First-principles data

At the optB88-vdW level, CaCu$_2$GaGe (calcium copper gallium germanide) in Imm2 shows a mean density of states in a window of roughly ±0.2 eV centred on E$_F$ of 0.385 states/eV per atom. According to r2SCAN+rVV10, a neutral As-on-In antisite (site 2 of 4) in In7P3As4 in Imm2 (28-atom cell, from the pure elements) has a formation energy of 2.13 eV. At the HISS level, the (001) facet of KTcO$_3$ (potassium technetium oxide) in P2$_1$/m (19.6 Å slab) shows a theoretical band gap E$_g$ of 3.46 eV. According to r2SCAN+rVV10, an As$_\text{S}$ center (site 2 of 4) in Ag$_2$CdSnS$_4$ (silver cadmium tin sulfide) in Pm (1 out of 16) has a theoretical HOMO-LUMO gap of 0.000 eV. According to HSE06, a Te$_\text{S}$ center in AgCd$_2$TlS$_4$ (silver cadmium thallium sulfide) in I$\bar{4}$2m (1 out of 16) (remark: doubtful) has a theoretical maximum gap around the Fermi energy of 1.060 eV. According to r2SCAN, the (10$\bar{1}$0) intermetallic TiPdIn surface in P6$_3$/mmc (12.0 Å slab) has a mean density of states in a window of roughly ±0.2 eV centred on E$_F$ of 0.906 states/eV per atom. At the HISS level, the (110) facet of Ca$_3$Zn$_2$Si$_4$ (calcium zinc silicide) in C2/m (7.7 Å slab) shows a mean density of states in a window of roughly ±0.2 eV centred on E$_F$ of 0.207 states/eV per atom. At the HSE06 level, the (11$\bar{2}$0) facet of Y$_3$C (yttrium carbide) in R$\bar{3}$m (5.3 Å slab) shows a mean density of states in a window of roughly ±0.2 eV centred on E$_F$ of 0.980 states/eV per atom. According to r2SCAN, intermetallic Hf$_2$FeIn in P4/mmm (remark: doubtful) has a mean magnitude of the group velocity on the Fermi surface of 2.785 10⁵ m/s. According to SevenNet-l3i5 (machine-learned potential), Li substituting for Zn (site 2 of 2) in CdHg2Zn2Te5 in P1 (1 in 6) has a substitutional energy of -0.72 eV. According to PBEsol, the (001) scheelite-type UGeO$_4$ surface (5.5 Å slab) (remark: doubtful) has a work function of 4.17 eV. At the PBEsol level, a Nb$_\text{Ti}$ center (site 4 of 8) in Al$_2$Ti$_8$C$_3$N$_3$ in P3m1 (doped with 4.17% niobium) shows a mean density of states in a window of roughly ±0.4 eV centred on E$_F$ of 0.400 states/eV per atom. According to LDA, the (100) surface of Al2PAs in Pmn21 (7.9 Å film) has an electron affinity (EA) of 4.08 eV. According to PBEsol, the (100) intermetallic NbW$_8$ surface in I4/mmm (4.8 Å slab) has a work function of 4.30 eV. According to r2SCAN+SOC, a Zn$_\text{Al}$ center in intermetallic ZrAuAl$_2$ in P4/mmm (1 out of 16) has a substitutional energy of 0.43 eV. According to r2SCAN+D3(BJ), In4TeSe2S in P2/m has a hole eff. mass (directional harmonic avg.) of 0.240 m0.